Formula	Space group	Case	Functional	Surface energy [J/m2]
Sr5N2S2	C2/m	(010) surface, 4.9 Å film	PBEsol	0.58
Ni2In2Bi	P3m1	(11-20) surface, 4.4 Å film	MACE-MPA-0 (machine-learned potential)	0.58